{"formula": "BiSbS3", "case": "nanosheet", "xc": "PBE+D3", "valence band maximum below the vacuum level [eV]": 5.9}
{"formula": "TiVC2", "sg": "P4/mmm", "xc": "DFT-PBE", "DOS within ~0.2 eV of E_F [states/eV per atom]": 0.418, "Fermi velocity averaged over the Fermi surface [10⁵ m/s]": 4.389}
{"formula": "KTiSe2", "sg": "R3m", "case": "(11-20) surface, 7.5 Å film", "xc": "DFT-PBEsol", "valence band maximum below the vacuum level [eV]": 2.3}
{"formula": "MgZnTe2", "sg": "P3m1", "xc": "PET-MAD-S 1.6 (machine-learned potential)", "V/N [Å^3/atom]": 31}
{"formula": "Fe2PtPd", "sg": "Pmmm", "xc": "EAM (force field)", "frequency of the lowest Γ-point optical mode (negative values denote imaginary frequencies) [1/cm]": 81.75}
{"formula": "hexagonal ZnSe(10-10) surface", "case": "14.0 Å film", "xc": "DFT (r2SCAN)", "mean nearest-neighbour distance [Å]": 2.411, "film thickness t from the outermost nuclear positions [Å]": 11.95, "separation of the closest pair of atoms [Å]": 2.327}
{"formula": "Ta3Ga2", "sg": "P4/mbm", "xc": "PBE+SOC", "DOS within ~0.4 eV of E_F [states/eV per atom]": 0.368}
{"formula": "LiFe2ZnAs2", "sg": "Pmma", "xc": "vdW-DF", "remark": "doubtful: it includes the strain energy of another functional's geometry", "formation energy from the elements [eV/atom]": -0.1}
{"formula": "Ga3Al2P3As2", "sg": "R3m", "xc": "DFT (LDA)", "remark": "without LO-TO splitting", "top zone-centre optical mode [1/cm]": 450}
{"formula": "WMoSe2Te2", "sg": "P3m1", "case": "As atom occupying a Se lattice site (next to 3 W), 25% As", "xc": "hybrid DFT (HSE06)", "remark": "doubtful", "net spin magnetic moment per cell [μB]": 0.439, "maximum spin magnetic moment on a single atom [μB]": 0.284}
{"formula": "Ga2AlSb3(010) surface", "sg": "Imm2", "case": "19.5 Å film", "xc": "DFT-PBEsol", "E_vac − E_CBM [eV]": 4.1}
{"formula": "HgSiN2(11-20) surface", "sg": "P3m1", "case": "4.7 Å film", "xc": "DFT (LDA)", "remark": "doubtful: the cells may differ in a second way, such as a distortion that only some of them made, so their differences needn't come from the stated change", "E_vac − E_CBM [eV]": 5.3}
{"formula": "ZrTiSi4(110) surface", "sg": "F222", "case": "4.2 Å film", "xc": "DFT (r2SCAN)", "remark": "doubtful", "DOS within ~0.2 eV of E_F [states/eV per atom]": 0.331}
{"formula": "Cu", "case": "(111)-oriented slab, about 8 Å thick, with Pd for the outermost Cu", "xc": "DFT-PBE", "DOS within ~0.2 eV of E_F [states/eV per atom]": 0.435}
{"formula": "Ag3Au5", "sg": "I4/mmm", "case": "neutral Au vacancy (next to 4 Ag and 8 Au), 32-atom cell", "xc": "DFT-PBEsol", "avg. 1NN radial relaxation around the defect (+ outward, − inward) [Å]": -0.049, "largest host-atom relaxation distance [Å]": 0.090}
{"formula": "Sb2SeTe2", "sg": "R3m", "xc": "r²SCAN+D4", "direction-averaged hole mass m_h (harmonic mean) [m₀]": 0.284}
{"formula": "NbWSi4", "sg": "Cmmm", "xc": "SevenNet-0 (machine-learned potential)", "V/N [Å^3/atom]": 14}
{"formula": "Ni2MnFe", "sg": "P4/mmm", "xc": "PET-OMat-S (machine-learned potential)", "formation energy from the elements [eV/atom]": 0.0}
{"formula": "NaMgF3(100) surface", "sg": "Pnma", "case": "8.2 Å film", "xc": "DFT (r2SCAN)", "remark": "doubtful: it includes the strain energy of another functional's geometry", "surface energy γ [J/m²]": 0.8}
{"formula": "HfZr3N4", "sg": "Pmmm", "case": "O atom occupying a N lattice site (site 3 of 3), 1 in 16", "xc": "AM05", "DOS within ~0.4 eV of E_F [states/eV per atom]": 0.312}
{"formula": "Ag(001) surface", "sg": "Fm-3m", "case": "8.1 Å film", "xc": "vdW-DF", "DOS within ~0.2 eV of E_F [states/eV per atom]": 0.244}
{"formula": "NaH(001) surface", "sg": "Fm-3m", "case": "7.2 Å film", "xc": "DFT (r2SCAN)", "E_vac − E_CBM [eV]": 0.6}
{"formula": "NbCrP", "sg": "Pnma", "xc": "PBE+rVV10L", "DOS within ~0.4 eV of E_F [states/eV per atom]": 0.779, "spin polarisation of the electronic states near the Fermi level [%]": 17.94, "maximum spin magnetic moment on a single atom [μB]": 1.405}
{"formula": "Bi5SbSeTe8", "sg": "Cm", "case": "nanosheet, 1 layer", "xc": "r²SCAN+rVV10", "calculated bandgap [eV]": 1.1}
{"formula": "Ni2SeS", "sg": "P3m1", "case": "Te substituting for S, 1 in 9", "xc": "DFT (r2SCAN)", "remark": "doubtful: it includes the strain energy of another functional's geometry", "substitution energy [eV]": 0.8}
{"formula": "MgRuSn4", "sg": "I4/mcm", "case": "neutral Ru vacancy, 24-atom cell, from the pure elements", "xc": "MACE-MPA-0 (machine-learned potential)", "energy of formation [eV]": 1.6}
{"formula": "YScTa2O8", "sg": "P1", "xc": "DFT-PBEsol", "transverse acoustic velocity v_T in polycrystalline form [km/s]": 3.044, "Θ_D (elastic) [K]": 446.2}
{"formula": "GaSc3SeTe5", "sg": "Pm", "xc": "SevenNet-0 (machine-learned potential)", "formation energy from the elements [eV/atom]": -1.1}
{"formula": "SnSi2O6(001) surface", "sg": "C2/c", "case": "5.1 Å film", "xc": "DFT-PBEsol", "calculated smallest direct gap [eV]": 1.915}
{"formula": "ScInAlGaN4", "sg": "P2/m", "xc": "DFT-PBEsol", "average distance from Al to its 6 nearest neighbors [Å]": 2.114, "average distance from Ga to its 6 nearest neighbors [Å]": 2.118}
{"formula": "AlGa3P4", "sg": "P-43m", "case": "Fe atom occupying an Al lattice site, 1 in 4", "xc": "DFT-PBE", "remark": "doubtful: the moment doesn't fit the electron count, so bands are partly filled on this k-mesh", "calculated largest energy gap near the Fermi level [eV]": 0.474, "calculated energy separation between the highest filled and lowest empty states [eV]": 0.000}
{"formula": "CoPtAgAl(110) surface", "sg": "F-43m", "case": "8.6 Å film", "xc": "DFT (r2SCAN)", "remark": "doubtful: it includes the strain energy of another functional's geometry", "surface energy γ [J/m²]": 1.2}